compound & space group & functional & result \\
\hline
CsCl-type RuSi & Pm-3m & DFT-r2SCAN & cell volume per atom 12.3 Å3/atom \\
Ag$_{2}$InAu & #123 & DFT-PBE & mean density of states in a window of roughly ±0.2 eV centred on E$_{F}$ 0.295 states/eV per atom; average electron speed at the Fermi level 11.44 10⁵ m/s \\